DFT results

* interstitial C near the interface of SiO2 on 4H-SiC(1-100), 0.1 Å into the amorphous SiO2 from interface 1, bonded to 1 C + 1 O + 1 Si at charge +2, bonded to 1 C + 3 Si at charge -2: r2SCAN meta-GGA (remark: one site in one model; one charge is only metastable; the same calculation in HSE06 missed its lab check) position of the -1/-2 charge transition level relative to the valence-band maximum of 4H-SiC 3.00 eV